According to HSE06 on r2SCAN geometries, an O atom (bonded to 2 Ga and 1 Zn; 2.57 Å from the defect) at interstitial H (charge -1; as a hydroxyl; nearest metals Zn at 2.3 Å, Zn at 2.5 Å, Ga at 2.6 Å, Zn at 2.6 Å and Ga at 2.7 Å) in amorphous InGaZnO4 (remark: such values missed their lab check; a learned potential made the glass; metals trap two of the electrons, and in HSE06 such forms are almost never as stable as charge +1) has a ¹⁷O quadrupole coupling C_Q (eQV_zz/h) of 5.06 MHz.

At the LAK on r2SCAN geometries level, an O atom (bonded to 2 In and 2 Zn; 2.82 Å from the defect) at an O vacancy holding one H (charge +1; as H on metal; the missing O was bonded to 1 In and 3 Zn; nearest metals Zn at 1.9 Å, Zn at 1.9 Å, Zn at 2.5 Å, In at 2.7 Å and In at 3.3 Å) in In-Zn-O in the amorphous phase (In:Zn at. ratio 1:3) (remark: such values missed their lab check; a learned potential made the glass; the structure isn't a minimum in HSE06) shows a ¹⁷O quadrupole coupling C_Q (eQV_zz/h) of 3.12 MHz.

At the HSE06 on r2SCAN geometries level, an O atom (bonded to 2 In, 1 Ga and 1 Zn at 1.80 to 2.53 Å) in amorphous phase of In-Ga-Zn-O with 2:1:1 cation stoichiometry (defect-free, quenched sample 4) (remark: such values missed their lab check; a learned potential made the glass) shows a ¹⁷O quadrupole coupling C_Q (eQV_zz/h) of 4.40 MHz.

At the DFT (r2SCAN) level, an O atom (bonded to 2 In and 1 Ga; 3.10 Å from the defect) at an O vacancy holding two H (charge +2; as one H on metal and a hydroxyl; the missing O was bonded to 1 In, 1 Ga and 2 Zn; nearest metals Ga at 1.8 Å, Zn at 2.1 Å, In at 2.5 Å, Zn at 2.9 Å and Zn at 3.5 Å) in amorphous In-Ga-Zn oxide (In:Ga:Zn = 4:2:3) (remark: such values missed their lab check; a learned potential made the glass) shows a ¹⁷O quadrupole coupling C_Q (eQV_zz/h) of 3.96 MHz and an EFG asymmetry parameter η of 0.48.

At the LAK on r2SCAN geometries level, an O atom (bonded to 3 Ga; 3.80 Å from the defect) at interstitial H (charge +1; as a hydroxyl; nearest metals Ga at 2.3 Å, Ga at 2.4 Å, Ga at 2.5 Å, Ga at 2.8 Å and Ga at 3.4 Å) in In-Ga-O in the amorphous phase (In:Ga at. ratio 1:5) (remark: such values missed their lab check; a learned potential made the glass; includes a lasting rearrangement of the glass) shows a ¹⁷O quadrupole coupling C_Q (eQV_zz/h) of 4.28 MHz.

According to LAK on r2SCAN geometries, an O atom (bonded to 2 In and 2 Zn; 2.91 Å from the defect) at an O vacancy (charge 0; the missing O was bonded to 2 In and 3 Zn; nearest metals Zn at 1.7 Å, In at 2.0 Å, Zn at 2.2 Å, Zn at 2.6 Å and In at 2.6 Å) in In-Zn-O in the amorphous phase (In:Zn at. ratio 1:1) (remark: such values missed their lab check; a learned potential made the glass) has a ¹⁷O quadrupole coupling C_Q (eQV_zz/h) of -1.92 MHz.

At the LAK on r2SCAN geometries level, an O atom (bonded to 3 In at 2.11 to 2.18 Å) in amorphous In2O3 (defect-free, quenched sample 1) (remark: such values missed their lab check; a learned potential made the glass) shows a ¹⁷O quadrupole coupling C_Q (eQV_zz/h) of 4.25 MHz.

At the DFT (r2SCAN) level, an O atom (bonded to 2 In and 1 Zn; 1.88 Å from the defect) at interstitial H (charge +1; as a hydroxyl; nearest metals In at 2.3 Å, Zn at 2.5 Å, In at 2.6 Å, Zn at 3.0 Å and In at 3.1 Å) in amorphous In-Ga-Zn oxide (In:Ga:Zn = 2:1:3) (remark: such values missed their lab check; a learned potential made the glass) shows a ¹⁷O quadrupole coupling C_Q (eQV_zz/h) of 4.06 MHz and an EFG asymmetry parameter η of 0.42.

According to HSE06 on r2SCAN geometries, an O atom (bonded to 2 Ga and 2 Zn; 3.55 Å from the defect) at an O vacancy holding one H (charge -1; as H on metal; the missing O was bonded to 2 In and 1 Ga; nearest metals Ga at 1.8 Å, In at 1.8 Å, In at 2.0 Å, Ga at 3.2 Å and Ga at 3.2 Å) in amorphous phase of In-Ga-Zn-O with 1:3:2 cation stoichiometry (remark: such values missed their lab check; a learned potential made the glass; it may ionize in a larger cell; metals trap two of the electrons, and in HSE06 such forms are almost never as stable as charge +1) has a ¹⁷O quadrupole coupling C_Q (eQV_zz/h) of -2.25 MHz.

According to LAK on r2SCAN geometries, an O atom (bonded to 2 In and 1 Ga at 1.84 to 2.14 Å) in amorphous phase of In-Ga-Zn-O with 1:1:2 cation stoichiometry (defect-free, quenched sample 3) (remark: such values missed their lab check; a learned potential made the glass) has a ¹⁷O quadrupole coupling C_Q (eQV_zz/h) of 4.96 MHz.

At the LAK on r2SCAN geometries level, an O atom (bonded to 4 In; 2.72 Å from the defect) at an O vacancy holding one H (charge +1; as H on metal; the missing O was bonded to 3 In; nearest metals In at 2.1 Å, In at 2.3 Å, In at 2.4 Å, In at 2.9 Å and Zn at 3.2 Å) in amorphous phase of In-Ga-Zn-O with 10:1:1 cation stoichiometry (remark: such values missed their lab check; a learned potential made the glass) shows a ¹⁷O quadrupole coupling C_Q (eQV_zz/h) of 4.12 MHz.

According to DFT (r2SCAN), an O atom (bonded to 2 Ga and 1 Zn; 2.68 Å from the defect) at an O vacancy holding one H (charge +1; as H on metal; the missing O was bonded to 1 Ga and 3 Zn; nearest metals Ga at 1.8 Å, Zn at 1.9 Å, Zn at 2.4 Å, Zn at 3.0 Å and Zn at 3.2 Å) in Ga-Zn-O in the amorphous phase (Ga:Zn at. ratio 1:2) (remark: such values missed their lab check; a learned potential made the glass; the sign means little, as η is near 1) has a ¹⁷O quadrupole coupling C_Q (eQV_zz/h) of -4.40 MHz and an EFG asymmetry parameter η of 0.95.

According to LAK on r2SCAN geometries, an O atom (bonded to 3 Ga at 1.86 to 2.02 Å) in Ga-Zn-O in the amorphous phase (Ga:Zn at. ratio 2:1) (defect-free, quenched sample 2) (remark: such values missed their lab check; a learned potential made the glass) has a ¹⁷O quadrupole coupling C_Q (eQV_zz/h) of 3.46 MHz.

At the DFT (r2SCAN) level, an O atom (bonded to 1 In and 2 Ga; 3.19 Å from the defect) at interstitial H (charge -1; as a hydroxyl; nearest metals Ga at 2.4 Å, In at 2.5 Å, Ga at 2.8 Å, Ga at 2.9 Å and In at 3.0 Å) in amorphous phase of In-Ga-Zn-O with 1:2:1 cation stoichiometry (remark: such values missed their lab check; a learned potential made the glass; it may ionize in a larger cell; metals trap two of the electrons, and in HSE06 such forms are almost never as stable as charge +1; includes a lasting rearrangement of the glass) shows a ¹⁷O quadrupole coupling C_Q (eQV_zz/h) of 6.10 MHz and an EFG asymmetry parameter η of 0.09.

According to DFT (r2SCAN), an O atom (bonded to 4 Zn at 1.95 to 2.33 Å) in In-Zn-O in the amorphous phase (In:Zn at. ratio 1:5) (defect-free, quenched sample 2) (remark: such values missed their lab check; a learned potential made the glass) has a ¹⁷O quadrupole coupling C_Q (eQV_zz/h) of 3.01 MHz and an EFG asymmetry parameter η of 0.71.

According to HSE06 on r2SCAN geometries, an O atom (bonded to 2 In, 1 Ga and 1 Zn at 1.85 to 2.43 Å) in amorphous phase of In-Ga-Zn-O with 4:1:1 cation stoichiometry (defect-free, quenched sample 3) (remark: such values missed their lab check; a learned potential made the glass) has a ¹⁷O quadrupole coupling C_Q (eQV_zz/h) of 3.61 MHz.